Simulation summary

## ZrPtZn in Cmcm, #63
r²SCAN results
unscreened plasma energy of free electrons: 4.36 eV
least unscreened plasma energy over polarisations: 4.15 eV
lowest plasmon: 14.52 eV
plasmonic quality −ε1/ε2 at 633 nm: 0.06
sunlight absorbed by an opaque piece: 44 %
daylight through a 10 nm film: 29 %

## LiSr3Bi2H in Pnma
r2SCAN+rVV10 results
quadrupole coupling size (H): 0.0022 MHz
highest NQR line (H): 0.0017 MHz

## Cs3Ba2PuO6 in C2/m, #12
r2SCAN shifted to the HSE06 gap results
refractive index at long wavelengths: 1.88
electronic permittivity: 3.53
refractive index at 589 nm: 1.91
birefringence at long wavelengths: 0.037
birefringence at 589 nm: 0.040
Abbe number: 34

## YSn2Bi in P4/mmm, #123
r2SCAN+rVV10 results
states at Fermi level with spin-orbit coupling: 0.43 per eV per atom